Computed values

Compound & Symmetry & Case & Functional & Remark & Result \\
\hline
reaction Ta((CH3)3CN)(N(CH3)2)(NH3)* → Ta((CH3)3CN)(N(CH3)2)(NH2)* + H* on N-terminated ε-TaN(10-11) & - & - & r²SCAN+rVV10//rev-vdW-DF2 & the same calculation in rev-vdW-DF2 missed its lab check & intrinsic activation energy of the surface step, from the adsorbed reactant 0.52 eV \\
clean Al(111) & - & surface Al atom (bonded to 9 Al, and to Mo of the adsorbate; 0.1 Å below the adsorbate-free surface's top heavy atom) beside intact adsorbed MoCl5, coverage 0.91 per nm² & r²SCAN+rVV10 & may be in another magnetic state & d_min(Al–Al) 2.71 Å; maximum Al–Al bond length 2.89 Å; Al–Mo(ads) bond length 2.75 Å \\
Ta2N & P-31m & Sb migration by the interstitial mechanism & RPBE on r²SCAN geometries & not checked against measurements & migration barrier within the (001) plane 1.21 eV; barrier to long-range 3D migration 2.60 eV; highest saddle-point energy along the Sb diffusion path relative to bulk Sb 10.01 eV \\
molybdenum cluster (n = 2) on a bare monoclinic-phase WO3(001) substrate & - & unreacted with the surface & PBEsol & the same calculation in r2SCAN+rVV10 missed its lab check; may include a change of the surface itself; an atom lies within the surface & flat-lying to heaped or upright conversion energy 0.72 eV \\
amorphous In-Zn oxide (In:Zn = 1:1) & - & O atom (neighbours Zn at 1.93 Å (which has 4 O), In at 2.03 Å (4 O), Zn at 2.05 Å (5 O), Zn at 2.08 Å (4 O); 2.42 Å from the defect) at an O vacancy (charge +2; the missing O was bonded to 2 In and 2 Zn; nearest metals In at 2.4 Å, In at 2.7 Å, Zn at 2.7 Å, Zn at 2.7 Å and Zn at 2.7 Å) & LAK on r²SCAN geometries & such values missed their lab check; a learned potential made the glass & nuclear quadrupole coupling constant C_Q of ¹⁷O 2.31 MHz; η (EFG) 0.88 \\
(Mg, Si)-codoped w-Al0.67Sc0.33N with Mg on 4.17% and Si on 4.17% of cation sites & - & stress-free, one quasi-random Al28Sc16Si2Mg2N48 cell, lowest unconstrained path found for polarization reversal in 48 formula units & PBEsol & not checked against measurements & ferroelectric switching barrier 60.4 meV per formula unit \\
adsorbed N(CH3)3 on Al-terminated NiAl(100) & - & - & detailed balance with unit sticking on rev-vdW-DF2 & this method missed its lab check on binding energies & log10 k_des (s⁻¹) at 200 °C 5.3; log10 k_des (s⁻¹) at 300 °C 7.2; log10 k_des (s⁻¹) at 400 °C 8.6 \\
GaN(0001), with NH2 on three in four of the top Ga atoms and NH3 on the rest, after adsorbing 1.9 HF per nm² & - & reaction HF(g) → HF(surface, split or whole), 1.05 nm² cell & HSE06//r²SCAN+rVV10 & not checked against measurements; the polar slab has an unscreened field & coverage-averaged reaction energy, 0 → this coverage -1.42 eV; ΔEr averaged over the coverage interval starting at 1.0 nm⁻² and ending at this coverage -1.32 eV \\
InGaZnO4 (amorphous, surface OH: 6.9 nm⁻²) & - & band of the bend of OH bonded to Ga and In (mixed with the antisymmetric deformation of SiH3 bonded to O; the higher in wavenumber of 2 such; 2 modes per cell) at the reacting site before the step O-H* + O-SiH3* → (O)2SiH2* + H2 (earlier: SiH3(NiPr2) binds at O-H and loses NiPr2 as HNiPr2), 1.2 nm² cell & PBEsol & not checked against measurements; one small patch, and a learned potential made the glass; rough, from few k-points & sum of the two in-plane components of the infrared intensity per cell 540 km/mol \\
hydroxylated α-Al2O3(0001), with 15.3 bridging OH per nm² & - & Al atom (in AlHO; bonded to O, and to 3 O of the surface) of the adsorbed product of the step (O)2AlCl* + H2O → (O)2Al(OH)* + HCl (earlier: AlCl3 monomer binds at O-H and loses Cl as HCl, then the grafted group loses Cl as HCl to another O-H), coverage 0.73 per nm² & r²SCAN ΔSCF on r²SCAN+rVV10 geometries & not checked against measurements; the product may have lower forms & ΔBE(Al 2p3/2) vs. gas-phase AlCl3 (reference Al bonded to 3 Cl) -5.16 eV; Al 2p3/2 initial-state shift vs. Al bound to 3 Cl in AlCl3(g) -4.60 eV; final-state effect on the Al 2p3/2 core-electron binding energy shift from Al bonded to 3 Cl in gaseous AlCl3 -0.56 eV \\
Si₂Ge-back-bonded Ge dangling bond near the interface of SiO2 with strain-free Si0.75Ge0.25(001) & - & 0.9 Å into the Si0.75Ge0.25 from interface 1, total charge 0, reaction: Ge• + HF → Ge-F + H & r2SCAN & one path at one site in one model; the released atom ends up bonded, not free; not checked against measurements & energy change from the isolated neutral dangling bond and gaseous HF to the initial state -0.21 eV; apparent reaction barrier measured from the isolated neutral dangling bond and gaseous HF 1.04 eV \\
gas-phase oxidative addition TaHCp2 + HCl → TaH2Cp2Cl & - & - & ωB97X-D3(BJ) & the path may end in a higher isomer of the product & Cl···H distance for the cleaved bond in the product 3.86 Å; Mayer bond order of the broken Cl-H bond in the product 0.00; length of the newly formed Ta–Cl bond in the product 2.49 Å; Mayer bond order (MBO) of the newly formed Ta–Cl bond in the product 0.84; length of the newly formed Ta–H bond in the product 1.72 Å; Mayer bond order (MBO) of the newly formed Ta–H bond in the product 0.84 \\
zinc-blende Si0.5Ge0.5 & F-43m, No. 216 & nickel atom occupying a silicon lattice site, an ordered alloy, charge -2, spin 1, about C3v symmetry, nucleus: Ge with 1 Ni at 2.33 Å and 3 Si at 2.39 to 2.41 Å, 2.33 Å from the atom with the most spin, mean of 3 alike & HSE06 & - & N↑ − N↓ in the atom's Voronoi cell 0.080 electrons; site-projected net spin of s character (PAW sphere) 0.017 electrons; local p-channel spin population (PAW-sphere projection) 0.022 electrons; d-projected spin magnetization within the atom's PAW sphere 0.001 electrons \\
the reactant complex of the gas-phase abstraction Cu(P(CH3)3)(acac) + CH3 → Cu(P(CH2)(CH3)2)(acac) + CH4 & - & doublet; acac: acetylacetonate & ωB97M-V//ωB97X-D3(BJ) & not checked against measurements & enthalpy relative to the separated reactants at 298 K -61.4 kJ/mol \\
amorphous InZnO_x (In/Zn = 5/1) & - & O atom (bonded to 4 In at 2.08 to 2.53 Å), defect-free, quenched sample 6 & LAK on r²SCAN geometries & such values missed their lab check; a learned potential made the glass & nuclear quadrupole coupling constant C_Q of ¹⁷O 2.95 MHz \\
slab model of the orthorhombic Pca21 HfO2 (100) surface (free-standing, 6 cation layers) & - & polar axis c, 1×2 cell, bare, doped with 1 Ca for Hf and 1 O vacancy per 51 Å² cell, dopants in the outermost cation layer & one-shot HSE06 on r²SCAN+rVV10 orbitals and geometries & not checked against measurements; the doped film is only metastable; the k-mesh can miss a band edge & IP (surface near the dopants) 7.55 eV; ionization energy at the surface far from the dopants 8.45 eV; electron affinity of the surface near the dopants 2.29 eV; far-side electron affinity 3.19 eV; computed band gap (counting any surface states) 5.26 eV \\